Compound  System  Method  Remark  ¹⁷O quadrupolar coupling constant C_Q [MHz]
low-density amorphous InGaZnO₄ (4.75 g/cm³)  O atom (bonded to 2 In and 1 Ga; 3.63 Å from the defect) at an O vacancy (charge 0; the missing O was bonded to 3 In; nearest metals In at 1.9 Å, In at 2.0 Å, In at 3.0 Å, Zn at 3.3 Å and In at 3.6 Å)  LAK on r2SCAN geometries  such values missed their lab check; a learned potential made the glass; the sign means little, as η is near 1  -3.44